Computed values

- α-cristobalite SiO₂(101) slab bearing 4.9 single silanols (≡Si-OH) per square nanometer of surface, band of the bend of OH bonded to Al and Si (one mode per cell) at the reacting site after the step O-SiMe3* + AlCl3 → O-AlCl2* + SiMe3Cl (earlier: SiMe3(NMe2) binds at O-H and loses NMe2 as HNMe2), 1.6 nm² cell: GGA-PBEsol (remark: such values missed their lab check in r2SCAN+rVV10; the product may have lower forms) harmonic frequency 1335 1/cm